Calculations on an F atom (bonded to 2 Zr of the surface) of reacted NF3 (split into NO (with O from the slab, with no bond to the surface) and 3 × F (on Zr)) on bare monoclinic ZrO2(-111) (coverage 0.75 per nm²) with HSE06 ΔSCF on r²SCAN+rVV10 geometries (remark: not checked against measurements; other products may be lower) yield a chemical shift ΔE$_{b}$ of the fluorine 1s binding energy relative to fluorine bonded to nitrogen in NF$_{3}$ vapour of -4.74 eV. With rev-vdW-DF2, we obtain for the band of the skeletal bend at N bonded to two C and Hf (mixed with the skeletal bend at Hf bonded to five N; 3 modes per cell) at the reacting site after the step N-H* + Hf(NEtMe)4 → N-Hf(NEtMe)3* + HNEtMe on β-Si$_{3}$N$_{4}$(0001) functionalized with NH$_{2}$ at 6.0/nm² and NH at 6.0/nm² (in-plane cell area of 1.5 nm²) (remark: not checked against measurements; the product may have lower forms) an infrared intensity per cell for polarization perpendicular to the surface of 2.3 km/mol. Calculations on *CH$_{3}$C(CH)O + *O → *CH$_{3}$C(C)O + *OH on Rh(111) with optB88-vdW//rev-vdW-DF2 (remark: not checked against measurements) yield a ΔE of reaction with adsorbates at infinite separation of 0.36 eV. Calculations on N$_{O}$ in anatase titania in I4$_{1}$/amd, no. 141 (charge -1, atom: Ti with 1 N at 1.92 Å and 5 O at 1.94 to 2.12 Å, 1.9 Å from the defect) with HSE06 ΔSCF on r²SCAN geometries (remark: such values missed their lab check, which had only other elements) yield a Ti 2p core-level binding energy shift from the defect-free crystal of -0.85 eV. Calculations on iridium interstitial in amorphous Ti$_{35}$Al$_{15}$N$_{50}$ (relaxed from the largest voids, site-averaged) with DFT-r2SCAN (remark: a learned potential made the glass) yield a Bader charge of Ir at the transition state of the easiest hop of -1.38 e, a Bader volume of Ir at the transition state of the easiest hop of 24.8 Å³, a magnetic moment of Ir at the saddle point of the lowest-barrier hop of 0.0 μ_B and a shortest interatomic distance to Ir at the saddle point of the minimum-barrier jump of 2.20 Å. With r²SCAN+rVV10, we obtain for the reaction BuPO3H2 → C4H10O3P* + H* (by C-H scission; BuPO3H2 = butylphosphonic acid) on bare Ru(0001) (1.01 nm² cell) (remark: crowded by its periodic images) a q$_{B}$(reacting Ru, TS) from Bader charge analysis of 0.00 e, a q$_{B}$(reacting C, TS) from Bader charge analysis of -0.88 e and a q$_{B}$(reacting H, TS) from Bader charge analysis of 0.01 e. Calculations on wurtzite AlN with Sc on 33.3% of the cation sites ((0001) film at +2% biaxial strain, one quasi-random Al32Sc16N48 cell, uniform polarization reversal through the layered hexagonal structure) with DFT-PBEsol yield a P$_{s}$ = ΔP/2 along the c axis of 91.0 μC cm⁻². Calculations on bulk solid Cr(C$_{6}$H$_{6}$)(CO)$_{3}$ (molecular crystal, sp. gr. P21/m, Z(primitive) = 2) with r²SCAN-D4//rev-vdW-DF2 (remark: the same calculation in rev-vdW-DF2 missed its lab check on differences between like compounds) yield a sublimation energy excluding zero-point and thermal contributions of 101.0 kJ mol⁻¹, a ΔH$_{subl}$ at T = 298 K of 94.6 kJ mol⁻¹ and a ΔE$_{disp}$ (D4 part of the static sublimation energy) of 48.7 kJ mol⁻¹. With DD-RSH-CAM, we obtain for Sc$_{Hf}$ in HZO (HfZrO$_{4}$) in Cmmm, no. 65 (remark: a lower state may be missing; a further charge may be stable; this method missed its lab check) a lowest value of q among the stable charge states of -1 e. With r²SCAN on r²SCAN+rVV10 geometries, we obtain for a C atom (in CH3; bonded to 3 H, and to 3 W of the surface) of reacted Pt(MeCp)Me3 (split into C8H13Pt (on W) and CH3 (on W)) on clean W(110) (adsorbed at a surface density of 0.88 × 10¹⁴ per cm²) (remark: other products may be lower) a Bader effective charge of carbon in the ground state of -0.65 e, a Q$_{Bader}$ of C (final state, incl. core-hole charge) of -1.32 e and a change in adsorbate Bader electron population from the ground state to the core-hole state (overestimates electron transfer) of 0.69. Calculations on the reaction Ni(py)2* + 2 Cl* → NiCl2(py)2(g) (py = pyridine) at the added Ni atom (originally bonded to 4 Cl) on NiCl$_{2}$(10$\bar{1}$4) carrying one additional NiCl$_{2}$ formula unit (surface area of 1.44 nm² per cell) with r²SCAN+rVV10 (remark: not checked against measurements; a structure isn't fully relaxed; another spin state is close in energy) yield an energy change on desorption of the etch product of 1.98 eV. Calculations on the reaction OH* + CF3C2H4SH → C3H4F3S* + H2O on a-Al$_{2}$O$_{3}$ slab with 7.2 surface OH per nm² (10 Pa gas pressure, 1.11 nm² cell) with transition-state theory on rev-vdW-DF2//r²SCAN+rVV10 (remark: this method missed its lab check on sticking probabilities; a lower path may exist; one patch of a glass that a learned potential made; the slab has a lower form) yield a log10 of the net rate per site in s⁻¹ at 150 °C, ignoring competing reactions of -3.7, a log10 of the net rate per site in s⁻¹ at 250 °C, ignoring competing reactions of -3.4, a log10 of the net rate per site in s⁻¹ at 350 °C, ignoring competing reactions of -3.1 and a log10 of the net rate per site in s⁻¹ at 450 °C, ignoring competing reactions of -2.9. With PBEsol + Boltzmann transport with a constant mean free path, we obtain for CaHg$_{3}$ intermetallic in P6$_{3}$/mmc, no. 194 (cell and coordinates from the r²SCAN meta-GGA) (remark: not checked against measurements) a Δρ$_{⊥}$/ρ$_{0}$ (orbital, averaged over three axes, Bλ = 100 T·nm) of 4.7 %, a Δρ$_{⊥}$/ρ$_{0}$ (orbital, averaged over three axes, Bλ = 1000 T·nm) of 79 %, an orbital magnetoresistance with field parallel to current (average of three axes, B times mean free path = 100 T nm) of 2.6 % and an orbital magnetoresistance with field parallel to current (average of three axes, B times mean free path = 1000 T nm) of 38 %. With r²SCAN ΔSCF on r²SCAN+rVV10 geometries, we obtain for a surface Al atom (bonded to 6 Ni and 2 Al, and to O of the adsorbate; 0.4 Å above the adsorbate-free surface's top heavy atom) beside intact adsorbed SiMe3(OMe) on clean NiAl(110) surface (adsorbed at a surface density of 1.08 × 10¹⁴ per cm²) (remark: its lab check passed, but had no case like this) a ΔBE(Al 2p3/2) vs. the substrate peak of 0.45 eV, an initial-state contribution to the substrate-referenced aluminum 2p3/2 binding-energy shift of 0.63 eV and a final-state (screening) contribution to the Al 2p3/2 binding energy shift from the substrate line of -0.18 eV. With DFT-PBEsol, we obtain for substitutional Ti on the Mo site at the 1/2⟨111⟩ edge dislocation in molybdenum (Mo) in Im$\bar{3}$m, no. 229 (b = 1/2⟨111⟩, ξ ∥ ⟨112⟩, (110) glide plane, defect repeated periodically every 7.7 Å along the line) (remark: the same calculation in r2SCAN missed its lab check in other metals) a segregation energy to the dislocation, sign chosen so that positive means attraction of 0.10 eV. With DFT-HSE06, we obtain for near-interface N vacancy in Si$_{3}$N$_{4}$/Si(001) (interface 1, depth 3.7 Å into a-Si$_{3}$N$_{4}$, 3 silicon neighbors) (remark: one site in one model; this method missed its lab check) a (+1/0) charge transition level above the Si VBM of 0.60 eV, an E$_{CBM}$(Si) − ε(+1/0) of 0.53 eV, a defect level (+1/0) above E$_{V}$ of a-Si$_{3}$N$_{4}$ of 2.03 eV, a (+1/0) charge transition level below the CBM of amorphous Si$_{3}$N$_{4}$ of 2.42 eV, a (0/-1) charge transition level above the Si VBM of 0.75 eV and an E$_{CBM}$(Si) − ε(0/-1) of 0.38 eV. Calculations on the band of the symmetric B-H stretch of BH2 bonded to two Si (one mode per cell) at the reacting site after the step B2H6(g) → BH3* + BH3(g) (at the two atoms of one dimer (bare Si and bare Si)) on otherwise H-covered Si(001)-2×1 (2.4 nm² cell) with r²SCAN+rVV10 (remark: the product may have lower forms) yield a ⟨d⟩ of the stretching bonds of 1.198 Å and a Cartesian interatomic force constant along the bond of 21.1 eV/Å². Calculations on a full inhibitor layer of methanesulfonic acid (bound by MeSO3H → CH3SO3* + ½ H2) on clean TiN(100) surface (supercell area 1.78 nm², surface density 5.6 molecules per nm²) with r²SCAN+rVV10 yield a widest pinhole diameter upon removal of the most weakly adsorbed molecule of 3.0 Å, a θ$_{vdW}$ of 1, a maximum opening diameter of 0.0 Å and a mean height of the topmost atoms of the molecules above the surface of 4.5 Å. Calculations on one C atom on free-standing monolayer 1H-WS2 with one S vacancy in the upper face (at the transition state for passing through) with HSE06-D3(BJ) on r²SCAN+rVV10 geometries (remark: bonds of the sheet break open) yield a computed Γ-point band gap (80-atom sheet supercell) of 1.14 eV. With BEEF-vdW on rescaled rev-vdW-DF2 geometries, we obtain for a single Hf_Al defect in the first atomic layer of CoAl(110) (Al/Co termination) (remark: the same calculation in rev-vdW-DF2 missed its lab check on pure metals) a substitution energy E$_{sub}$ (Hf on the Al site, elemental solid reference states) of -0.02 eV and a segregation energy relative to the equivalent site 4.1 Å below the surface (negative if this site is favored) of -0.63 eV. With r²SCAN on r²SCAN+rVV10 geometries, we obtain for a surface O atom (bonded to H and Hf, and to Si of the adsorbate; donating an H bond to Cl; 0.1 Å above the adsorbate-free surface's top heavy atom) beside reacted SiH3Cl (split into SiH3 (on Hf and O) and Cl (on Hf)) on hydroxylated monoclinic HfO$_{2}$($\bar{1}$11) surface (2.3 terminal OH/nm², 2.3 bridging OH/nm²) (adsorbed at a surface density of 0.76 × 10¹⁴ per cm²) (remark: other products may be lower) a Bader effective charge of oxygen in the ground state of -1.46 e and a Q$_{Bader}$ of O (final state, incl. core-hole charge) of -0.93 e. Calculations on an O atom (neighbours Ga at 1.82 Å (which has 3 O), Ga at 1.85 Å (4 O), Zn at 1.95 Å (4 O); 3.03 Å from the defect) at an O vacancy (charge +1; the missing O was bonded to 2 In and 2 Ga; nearest metals Ga at 1.9 Å, In at 2.3 Å, Ga at 2.5 Å, In at 2.8 Å and In at 3.6 Å) in amorphous multicomponent oxide with In, Ga and Zn cations in a mole ratio of 2:3:1 with LAK on r²SCAN geometries (remark: not checked against measurements; a learned potential made the glass; it may ionize in a larger cell; this form is never the stable one in HSE06) yield a Fermi contact coupling A$_{iso}$ of ¹⁷O of -36.1 MHz, a ¹⁷O hyperfine coupling A$_{xx}$ (smallest-magnitude principal value) of -28.3 MHz, an intermediate-magnitude principal value of the ¹⁷O hyperfine tensor of -28.4 MHz and a ¹⁷O hyperfine coupling A$_{zz}$ (largest-magnitude principal value) of -51.7 MHz. Calculations on the gas-phase reaction Al(CH3O)Cl2 → AlHCl2 + HCHO with rev-vdW-DF2//PBE0-D3(BJ) (remark: the same calculation in ωB97M-V missed its lab check on main-group barriers; the saddle lies below the separated products) yield a one-step enthalpy of activation, 298 K of 166.5 kJ mol⁻¹. With r²SCAN+rVV10, we obtain for Ru_2 cluster on monolayer WS$_{2}$ (remark: this method missed its lab check; reactions weren't searched for, so a lower one may exist) a ΔE (surface-bond-breaking vs lowest-energy intact configuration) of -1.45 eV.